Calculated properties

magnesium molybdenum nitride (Mg3MoN4) in #31 by r2SCAN -> calculated widest gap near the Fermi level 3.451 eV, calculated gap between filled and empty levels 3.451 eV
Mg5ZnGa2 intermetallic in #194, lithium substituting for zinc, 1 in 6 by HSE06 -> density of states within about 0.4 eV of the Fermi level 0.247 states/eV per atom
Y3PTe2, (10-10) film, about 11 Å thick (on the ordered crystal's own axes), with Se for the outermost Te by PBEsol -> mean distance to the nearest neighbour 2.786 Å, height between the outermost atoms 9.287 Å, distance from a replaced site to the nearest atom of the rest of the film 2.709 Å
TaW6 intermetallic in #148 by HSE06 -> calculated band gap 0.0 eV
hafnium niobium titanium oxide (HfNb2TiO8) in #44, (010)-oriented surface, 10.1 Å film by r2SCAN -> mean distance to the nearest neighbour 1.940 Å, distance between the film's outermost nuclei 9.377 Å, shortest distance between two atoms 1.803 Å
NiCu intermetallic in #166, (10-11)-oriented surface, 8.5 Å film by LDA (remark: doubtful: it includes the strain energy of another functional's geometry) -> surface energy 2.8 J/m2
Sr6InAl intermetallic in #139 by rMS-RPBEl -> density of states within about 0.2 eV of the Fermi level 0.881 states/eV per atom
YSc4AlN6 in Pmm2, neutral N vacancy (site 2 of 6), 48-atom cell, from the pure elements by PET-OMat-S (machine-learned potential) -> defect formation energy 2.6 eV
Ti4VPd3 intermetallic in #123 by PBEsol -> density of states within about 0.2 eV of the Fermi level 1.101 states/eV per atom, shear modulus (Hill average) 46.11 GPa, Young's modulus (Hill average) 126.7 GPa, elastic constant C11 222.5 GPa, elastic constant C12 113.7 GPa, elastic constant C13 160.4 GPa
ZrNiCuAl in P-3m1 by WC -> density of states within about 0.4 eV of the Fermi level 0.543 states/eV per atom
Al2BAs3 in #119, silicon substituting for boron, 1 in 5 by DD-RSH-CAM (remark: doubtful) -> net spin moment of the cell 0.250 μB, largest spin moment on one atom 0.023 μB
hafnium titanium iridium oxide (Hf2TiIrO8), (010)-oriented slab, about 10 Å thick ({110} on the underlying tetragonal axes), with S for the outermost O by HSE06 -> density of states within about 0.2 eV of the Fermi level 0.067 states/eV per atom, spin polarisation near the Fermi level -100 %, largest spin moment on one atom 0.451 μB